| Compound | Case | Functional | Highest occupied level of the slab relative to the vacuum level after the reaction and removal of any gaseous product [eV] | Lowest unoccupied orbital energy of the slab on the vacuum scale after the step, once any gaseous product has left [eV] | Outward dipole moment change Δμ per cell after the reaction step, relative to the surface before it, excluding any gas-phase product [e Å] |
|---|---|---|---|---|---|
| low-cristobalite SiO2(101) carrying 4.9 single (Q³) SiOH groups per 100 Å² | reaction O-GeF3* + H2O → O-GeF2(OH)* + HF (co-reactant's ligand exchange; following O-H* + GeF4 → O-GeF3* + HF; the grafted Ge is bonded to one O of the surface), slab area 1.63 nm² per cell | r2SCAN+rVV10 | -8.26 | -2.18 | -0.05 |